Crystal & Space group & System & Theory & Remark & Result \\
\hline
Rh3Pd(110) & P4/mmm & 7.6 Å film & r²SCAN & - & mean distance to the nearest neighbour 2.633 Å; distance between the film's outermost nuclei 5.819 Å; shortest distance between two atoms 2.607 Å \\
Ni3Sn-type La3Al(0001) & P63/mmc & 8.1 Å film & r²SCAN & - & mean distance to the nearest neighbour 3.264 Å; distance between the film's outermost nuclei 5.423 Å; shortest distance between two atoms 3.250 Å \\
HfPdSi & P-62m & (10-10) surface, 18.9 Å film & r²SCAN & - & mean distance to the nearest neighbour 2.567 Å; distance between the film's outermost nuclei 17.30 Å; shortest distance between two atoms 2.453 Å \\
Sc2ZnAl3 & P63/mmc & (10-10) surface, 9.2 Å film & r²SCAN & - & mean distance to the nearest neighbour 2.750 Å; distance between the film's outermost nuclei 8.046 Å; shortest distance between two atoms 2.501 Å \\
W2ReS6 & Cm & sheet, 1 layer & r2SCAN+D3(BJ) & - & mean distance to the nearest neighbour 2.390 Å; height between the outermost atoms 3.095 Å; lattice constant a 3.243 Å; lattice constant b 16.47 Å \\
Mg3Y3CuGe2 & P-62m & (10-10) surface, 18.6 Å film & r²SCAN & - & mean distance to the nearest neighbour 2.824 Å; distance between the film's outermost nuclei 17.50 Å; shortest distance between two atoms 2.717 Å \\
ordered Mg2In2.5Ga0.5(101) & P4/mmm & 12.8 Å film & r²SCAN & - & mean distance to the nearest neighbour 3.000 Å; distance between the film's outermost nuclei 12.39 Å; shortest distance between two atoms 2.591 Å \\
In2Al2AsSb3 & P1 & (010) surface, 6.6 Å film & HSE & - & mean distance to the nearest neighbour 2.611 Å; distance between the film's outermost nuclei 5.138 Å; shortest distance between two atoms 2.464 Å \\
SrRh2Zn2(100) & I4/mmm & 6.4 Å film & r²SCAN & - & mean distance to the nearest neighbour 2.592 Å; distance between the film's outermost nuclei 4.301 Å; shortest distance between two atoms 2.433 Å \\
V2Pd(100) & P4/nmm & 5.9 Å film & r²SCAN & doubtful & mean distance to the nearest neighbour 2.529 Å; distance between the film's outermost nuclei 4.510 Å; shortest distance between two atoms 2.488 Å \\
L21 ScPd2In(110) & - & 9.2 Å film & r²SCAN & - & mean distance to the nearest neighbour 2.724 Å; distance between the film's outermost nuclei 7.162 Å; shortest distance between two atoms 2.659 Å \\
Pb2Sn2S3Te & P-1 & (100) surface, 6.9 Å film & r²SCAN & doubtful: the cells may differ in a second way, such as a distortion that only some of them made, so their differences needn't come from the stated change & mean distance to the nearest neighbour 2.731 Å \\
In4HgSe3 & Pmn21 & (110) surface, 12.0 Å film & r²SCAN & - & mean distance to the nearest neighbour 2.703 Å; distance between the film's outermost nuclei 10.84 Å; shortest distance between two atoms 2.568 Å \\
NaIBr2(11-20) & P63/mmc & 4.6 Å film & HSE & - & mean distance to the nearest neighbour 2.753 Å; distance between the film's outermost nuclei 3.000 Å; shortest distance between two atoms 2.712 Å \\
Sr2TcO4(001) & I4/mmm & 19.2 Å film & r²SCAN & - & mean distance to the nearest neighbour 2.149 Å; distance between the film's outermost nuclei 17.17 Å; shortest distance between two atoms 1.925 Å \\
Ca3SeC3(11-20) & P-6m2 & 6.1 Å film & HSE & - & mean distance to the nearest neighbour 2.022 Å; distance between the film's outermost nuclei 4.357 Å; shortest distance between two atoms 1.323 Å \\
Cu3Au-type VIr3(311) & - & 5.7 Å film & r²SCAN & - & mean distance to the nearest neighbour 2.548 Å; distance between the film's outermost nuclei 4.362 Å; shortest distance between two atoms 2.457 Å \\
Sc2SbSe(11-20) & P-6m2 & 3.9 Å film & r²SCAN & - & mean distance to the nearest neighbour 2.689 Å; distance between the film's outermost nuclei 2.986 Å; shortest distance between two atoms 2.638 Å \\
Ti5Au2Al(100) & I4/mmm & 8.0 Å film & r²SCAN & - & mean distance to the nearest neighbour 2.750 Å; distance between the film's outermost nuclei 6.042 Å; shortest distance between two atoms 2.705 Å \\
ordered Rb0.5Na0.5HgBr3(11-20) & R-3 & 7.1 Å film & GGA-PBEsol & - & mean distance to the nearest neighbour 2.698 Å; distance between the film's outermost nuclei 6.193 Å; shortest distance between two atoms 2.512 Å \\
MnSbTe(001) & P21/c & 11.8 Å film & GGA-PBEsol & - & mean distance to the nearest neighbour 2.529 Å; distance between the film's outermost nuclei 10.18 Å; shortest distance between two atoms 2.485 Å \\
Ti6VRh5(010) & Cmmm & 19.3 Å film & r²SCAN & - & mean distance to the nearest neighbour 2.610 Å; distance between the film's outermost nuclei 17.36 Å; shortest distance between two atoms 2.518 Å \\
LaPtAs & P-6m2 & (11-20) surface, 4.3 Å film & r²SCAN & - & mean distance to the nearest neighbour 2.636 Å; distance between the film's outermost nuclei 2.624 Å; shortest distance between two atoms 2.504 Å \\
ferruccite (NaBF4) & - & (100) face, 3.4 Å film & r²SCAN & - & mean distance to the nearest neighbour 1.545 Å; distance between the film's outermost nuclei 2.265 Å; shortest distance between two atoms 1.392 Å \\
Sc2N & - & (001) film, about 7 Å thick, with Al for the outermost Sc & GGA-PBEsol & - & mean distance to the nearest neighbour 2.197 Å; height between the outermost atoms 4.602 Å; distance from a replaced site to the nearest atom of the rest of the film 2.239 Å \\
MoCoGe4(010) & Pmc21 & 16.1 Å film & r²SCAN & - & mean distance to the nearest neighbour 2.451 Å; distance between the film's outermost nuclei 14.32 Å; shortest distance between two atoms 2.295 Å \\
ordered Mg0.2Cd0.6Zn0.2Te(11-20) & R3m & 9.0 Å film & r²SCAN & - & mean distance to the nearest neighbour 2.727 Å; distance between the film's outermost nuclei 7.488 Å; shortest distance between two atoms 2.593 Å \\
Ti3Co5Al2(110) & P4/mmm & 4.1 Å film & r²SCAN & doubtful & mean distance to the nearest neighbour 2.412 Å; distance between the film's outermost nuclei 2.394 Å; shortest distance between two atoms 2.379 Å \\
Ca4In2O(001) & I41/amd & 6.8 Å film & r²SCAN & - & mean distance to the nearest neighbour 2.686 Å; distance between the film's outermost nuclei 4.870 Å; shortest distance between two atoms 2.435 Å \\
SrSiAs2 & - & (110) film, about 10 Å thick (on the ordered crystal's own axes), with P for the outermost As & GGA-PBEsol & - & mean distance to the nearest neighbour 2.467 Å; height between the outermost atoms 8.534 Å; distance from a replaced site to the nearest atom of the rest of the film 2.110 Å \\
CaAgSb(010) & Pnma & 9.1 Å film & GGA-PBEsol & - & mean distance to the nearest neighbour 2.840 Å; distance between the film's outermost nuclei 7.180 Å; shortest distance between two atoms 2.739 Å \\
PdAuNiSn2(11-20) & P3m1 & 4.4 Å film & r²SCAN & - & mean distance to the nearest neighbour 2.635 Å; distance between the film's outermost nuclei 2.617 Å; shortest distance between two atoms 2.548 Å \\